When interstitial B at the Σ5 (310)[001] symmetric tilt grain boundary in CsCl-type RuAl (most stable interstitial site, one solute atom per 0.84 nm²) is calculated with r²SCAN (remark: not checked against measurements), the segregation energy, E_seg, with the solute at an interstitial site in bulk RuAl as reference (negative for attraction) is -1.36 eV.